{"formula": "Hf2ZrTiO8", "sg": "P-42m", "xc": "LDA", "remark": "doubtful", "hole effective mass (harmonic mean over directions) [mₑ]": 2.286}
{"formula": "open-framework silicon (Si24)", "case": "-1.2% uniaxial strain along [010]", "lab value": "unstrained Si (phase not stated): hole mass 0.16 m_e (smallest effective mass)", "xc": "PBEsol", "hole effective mass (harmonic mean over directions) [mₑ]": 0.291}